Simulation summary

[DFT (PBE)] Hf2CN (No. 123), lattice fixed to that of Ti2CN: DOS near EF (about ±0.2 eV) = 0.195 states/eV per atom, average Fermi velocity = 9.534 10⁵ m/s, shear modulus (VRH average) = 299.6 GPa, aggregate Young's modulus Y (VRH) = 760.3 GPa, elastic modulus C11 = 929.9 GPa, elastic modulus C12 = 508.0 GPa
[DFT (PBE)] SiGeP2O (No. 4): calculated Eg^dir = 1.589 eV
[HSE06@PBE] Sn2Ge2SeTe3 (No. 6), -0.75% [100] uniaxial strain: calculated E_gap = 0.4 eV
[DFT-LDA] low cristobalite (silica): total energy with respect to the P213 structure = -19.59 meV/atom